ScZrNi4Al2 in P-6m2 / hybrid DFT (HSE06) / electronic DOS in a window of about ±0.4 eV centered on the Fermi energy 0.496 states/eV per atom
orthorhombic Mn2Pd5Sb in Pbam, No. 55, neutral vacancy on the Sb sublattice (V_{Sb}), supercell size: 32 atoms / DFT-PBEsol / average displacement of first-nearest-neighbor atoms away from the defect site -0.073 angstrom / displacement d_max of the most displaced host atom 0.149 angstrom
(311) L12 PdCu3 surface, 5.5 Å thick film / HISS (remark: doubtful: it includes the strain energy of another functional's geometry) / surface energy γ 1.56 J m-2
orthorhombic CaCu2O3 in Pmmn, No. 59, Rh atom occupying a Cu lattice site (Rh_{Cu}), dopant: Rh, 12.5% / LDA+U / electronic DOS in a window of about ±0.4 eV centered on the Fermi energy 0.456 states/eV per atom
(100) tetragonal ScCo4Sb2 surface in P42/mnm, No. 136, 7.3 Å thick film / DFT (LDA) / work function Φ 4.75 eV
monoclinic Ca2Cr2O5 in Cm, No. 8, Co atom occupying a Cr lattice site (Co_{Cr}) (4-fold site), 1 in every 8 substituted / DFT-PBEsol (remark: not the ground state; doubtful: it relaxed to a cell whose proportions differ from the given one's by over 8%) / energy of substitution 1.38 eV
(100) tetragonal Ti5In2Sb surface in I4/mmm, No. 139, 10.4 Å thick film / PET-OMAD-S (machine-learned potential) / surface energy γ 1.39 J m-2
PbRuO3 in P21/m / HSE06+D3 / calculated band gap 1.14 eV
orthorhombic W2PtPd3 in Pmm2, No. 25 / DFT-PBEsol (remark: without LO-TO splitting) / highest Γ-point phonon frequency 224 cm-1
tetragonal CaPt2O4 in P42/mmc, No. 131, Cu atom occupying a Pt lattice site (Cu_{Pt}), 1 in every 8 substituted / DFT (r2SCAN) / electronic DOS in a window of about ±0.4 eV centered on the Fermi energy 0.589 states/eV per atom
trigonal MoSi5C6 in P3m1, No. 156, neutral vacancy on the Si sublattice (V_{Si}) (site 1 of 5), 48-atom supercell, elemental reference states / DFT (r2SCAN) / formation enthalpy 7.06 eV
(10-10) hexagonal YNb2B6 surface in P6/mmm, No. 191, 9.4 Å thick film / DFT-PBEsol / electronic DOS in a window of about ±0.2 eV centered on the Fermi energy 0.352 states/eV per atom